{"compound": "Ba2LaFe3O9", "space_group": "P-3m1, #164", "method": "DFT (r2SCAN)", "largest atomic moment [μB]": 3.60, "magnetisation [T]": 0.00, "lead of parallel spins over the best other order [meV per magnetic atom]": -61}
{"compound": "Ba3NiO5", "space_group": "I4/mcm, #140", "method": "the learned potential PET-OMATPES, at its own relaxed structure and not DFT's", "volume, as a learned potential alone relaxes it [Å³ per atom]": 16.89, "formation energy, as a learned potential alone relaxes it [eV per atom]": -2.281, "energy above rivals, as a learned potential alone relaxes it [meV per atom]": 61}
{"compound": "Zr3Co3In3H2", "space_group": "P-62m, #189", "method": "DFT (r2SCAN)", "density [g/cm³]": 8.12, "energy above competing phases [meV/atom]": 21, "cohesive energy [eV/atom]": 4.30, "states at Fermi level [per eV per atom]": 0.17}
{"compound": "Rb2Ni2(SeO3)3", "space_group": "R3m, #160", "method": "r²SCAN+U", "largest atomic moment [μB]": 1.71, "magnetisation [T]": 0.00, "lead of parallel spins over the best other order [meV per magnetic atom]": -6}
{"compound": "Ti2SnB2", "space_group": "P-6m2", "method": "DFT (r2SCAN)", "density [g/cm³]": 6.13, "energy above competing phases [meV/atom]": 2, "cohesive energy [eV/atom]": 5.82, "states at Fermi level [per eV per atom]": 0.28}
{"compound": "SbF3", "space_group": "Ama2", "method": "r²SCAN+D4", "hole mass in the heaviest direction [mₑ]": 3.91, "density-of-states mass of the holes [mₑ]": 3.25, "holes' distance to the next band at their edge [eV]": 0.78, "holes' least distance to the next band, among the states near their edge [eV]": 0.38}
{"compound": "VReTcP", "space_group": "I-4", "method": "PBEsol, quasi-harmonic to first order", "mean linear thermal expansion at 300 K by PBEsol [10⁻⁶/K]": 6.4, "mean linear thermal expansion from 300 to 1000 K by PBEsol [10⁻⁶/K]": 7.1, "mean Grüneisen parameter at 300 K by PBEsol": 1.95, "thermal pressure coefficient at 300 K by PBEsol [MPa/K]": 5.60}
{"compound": "LiAlOs2O8", "space_group": "Cmmm, #65", "method": "DFT (r2SCAN)", "formation energy [eV/atom]": -1.67}
{"compound": "Al2GeO4(OH)2", "space_group": "C2/c, #15", "method": "G0W0 with the Bethe-Salpeter equation (from r²SCAN)", "calculated optical gap by G0W0 and the Bethe-Salpeter equation [eV]": 6.98, "energy of the lowest direct exciton by G0W0 and the Bethe-Salpeter equation [eV]": 6.98, "calculated binding energy of the exciton that the optical gap counts [eV]": 0.85}
{"compound": "Mn2MoO4", "space_group": "Fd-3m, #227", "method": "r²SCAN+U", "formation energy [eV/atom]": -1.89}
{"compound": "Ti2Fe3Sb2", "space_group": "R3m", "method": "DFT (r2SCAN)", "density [g/cm³]": 7.89, "energy above competing phases [meV/atom]": 101, "cohesive energy [eV/atom]": 4.29, "states at Fermi level [per eV per atom]": 0.20}
{"compound": "TlTa(BO3)2", "space_group": "R-3c, #167", "method": "DFT (r2SCAN)", "calculated band gap [eV]": 3.54}
{"compound": "CoWO2F4", "space_group": "Cm, #8", "method": "DFT (PBE)", "density [g/cm³]": 4.75, "energy above competing phases [meV/atom]": -16, "cohesive energy [eV/atom]": 5.24}
{"compound": "CrBr2", "space_group": "C2/m", "method": "r²SCAN+U+rVV10", "volume [Å³/atom]": 26.7}
{"compound": "LaIrBeH", "space_group": "P4/nmm, #129", "method": "DFT (r2SCAN)", "net magnetic moment [μB/atom]": 0.00}
{"compound": "Tl5Te2I", "space_group": "I4/mcm, #140", "method": "r²SCAN+rVV10", "volume [Å³/atom]": 34.3}